rhombohedral Cl6GaNb (space group R-3, no. 148) | DD-RSH-CAM | calculated E_gap: 2.5 eV
ferroelectric NNaO2 | RPA@r2SCAN | formation energy: -0.9 eV per atom [experiment: formation enthalpy -359 kJ/mol (rhombic, 298 K)]
rhombohedral CsS2Y (space group R-3m, no. 166) | r²SCAN | calculated E_gap: 2.5 eV
orthorhombic As2BGa2Sb (space group Imm2, no. 44) | HSE06 | calculated direct band gap: 1.792 eV
trigonal SeTe3TiV (space group P3m1, no. 156) | r²SCAN | D(E) averaged from about 0.2 eV below to about 0.2 eV above EF: 0.298 states/eV per atom | spin polarization near EF: 44.40 % | highest spin magnetic moment among all atomic sites: 1.327 Bohr magnetons
tetragonal AuCu2In2PdZr2 (space group P-4m2, no. 115), on the lattice of Zr2PdNiCu2In2 | HSE06 | calculated E_gap: 0.0 eV
zinc-blende BeS (space group F-43m), +1.5% biaxial strain in the (001) plane | r²SCAN | cell volume per atom: 15 Å^3/atom
hexagonal BMg3N3, -3% biaxial strain in the (0001) plane | GGA-PBEsol | min. optical phonon freq. at Γ (imag. as negative): 47.30 cm^-1